Calculated properties

| Compound | Symmetry | Functional | Shear elastic modulus [GPa] | Young's modulus of elasticity [GPa] |
|---|---|---|---|---|
| RbBaPbF5 | Cc, #9 | r2SCAN+U | 13 | 34 |
| TiRuTe | F-43m | r2SCAN+rVV10 | 60 | 161 |
| NpHfC2 | R-3m, #166 | r2SCAN | 121 | 299 |
| Ag2PbZnS4 | I-4, #82 | r2SCAN+rVV10 | 14 | 38 |
| Hf3CoSi3 | Cmcm, #63 | r2SCAN | 121 | 296 |
| HfFe6Si6 | Immm | r2SCAN | 113 | 275 |
| Mg12Zn2AlMoTe16 | I-42m | r2SCAN+rVV10 | 13 | 35 |
| Al16O23 | P1, #1 | r2SCAN+rVV10 | 134 | 336 |
| BaTa2O6 | Pbam, #55 | r2SCAN | 70 | 180 |
| CsRbBa3PtHfTa2O13 | Cmcm | r2SCAN+rVV10 | 64 | 162 |
| Ta8Se7S7 | R3, #146 | r2SCAN+rVV10 | 56 | 136 |
| ZrZn3Al2 | P4/mmm | r2SCAN | 64 | 158 |
| Sc8Co2Ru | C2/m, #12 | r2SCAN+rVV10 | 27 | 74 |
| Li2Ni2Ga2Al | R-3m, #166 | r2SCAN | 66 | 159 |
| Mn3CuAl3Si | Amm2, #38 | r2SCAN | 73 | 179 |
| La2Ni2Se | Cmmm, #65 | r2SCAN | 20 | 54 |
| TlCoO2(OH)2 | Cm, #8 | r2SCAN+rVV10 | 34 | 92 |
| NaNi2CoO4 | Cmmm, #65 | r2SCAN+U+rVV10 | 117 | 292 |
| IrIn3 | Pnma, #62 | r2SCAN | 40 | 107 |
| CsLa3Hf4Sb2Te2O24 | P-3 | r2SCAN | 38 | 100 |
| Tb6Zr6N11 | P-31m, #162 | r2SCAN | 131 | 321 |
| ThHfPd6 | P63/mmc | r2SCAN | 66 | 175 |
| Si2Te3Se | I-4 | r2SCAN | 2 | 5 |
| CsTi4W6In4 | P4/mmm, #123 | PBEsol | 25 | 65 |